## Mn4GaAl3 (Pmmm), neutral Mn vacancy (next to 8 Al and 4 Mn), 32-atom cell, from the pure elements
r2SCAN results
energy of formation: 1.6 eV

## monoclinic Al3B2P4As (#8), Si_Al (next to 1 As and 3 P), 1 in 21
TM results
remark: doubtful: it includes the strain energy of another functional's geometry
energy of substitution: 1.0 eV

## tetragonal CuZn2Al(100) (#139), 5.6 Å film
HSE06 results
calculated energy band gap: 0.0 eV

## Si2Te, neutral Si-on-Te antisite in a sheet, 24-atom cell
optB86b-vdW results
remark: doubtful
work function φ: 4.2 eV

## trigonal Ga2AlN2As (#156)
r2SCAN+SOC results
formation energy per atom: -0.5 eV/atom

## tetragonal RbCo2Se2(101) (#139), 7.4 Å film
PBEsol results
calculated energy band gap: 0.0 eV

## GaB2P2Sb (P3m1), neutral B interstitial, 24-atom cell
HSE06 results
remark: doubtful: a missing or small moment may come from starting with too little spin, or none
total spin moment ms of the cell: 0.250 μB
maximum local spin moment: 0.035 μB

## monoclinic Al3B2As5 (#8), neutral V_As (next to 1 B), 30-atom cell, from the pure elements
PET-OMat-S (machine-learned potential) results
energy of formation: 2.9 eV

## orthorhombic Lu2TlF7 (#65)
PET-MAD-S 1.6 (machine-learned potential) results
atomic volume: 16 Å³ per atom

## Sr2TiRuO6 (Fm-3m), neutral Ti-on-Sr antisite, 40-atom cell, from the pure elements
r2SCAN results
energy of formation: 1.4 eV

## Cs2Rh2NiS4, (110) film, about 8 Å thick (on the ordered crystal's own axes)
BEEF-vdW results
total magnetic moment per atom: 0.1 μ_B/atom

## ullmannite-type IrBiSe, Pb_Bi, 1 in 8
PBEsol results
calculated maximum bandgap in the neighbourhood of the Fermi energy: 0.401 eV
calculated E_gap (HOMO-LUMO): 0.000 eV